DFT results

According to PBEsol, a (001)-oriented VPtB surface [Cmcm] (5.8 Å thick film) has a calculated energy gap of 0.00 eV.
At the PBEsol level, a (110)-oriented Hf8C2N3 surface [C2/m] (11.0 Å thick film) shows a calculated energy gap of 0.00 eV.